Calculated properties

Li<sub>2</sub>MgBeN<sub>2</sub> (space group R3m, #160)
functional: PET-OMat-S (machine-learned potential)
volume: 9 Å³ per atom

MnCu<sub>14</sub>Ge (space group P4/mmm, #123)
functional: PBEsol
volume: 12 Å³ per atom

Sc3SnO2 (space group P63/mmc)
functional: SevenNet-l3i5 (machine-learned potential)
volume: 16 Å³ per atom

B1 NpTe
functional: HSE06
volume: 30 Å³ per atom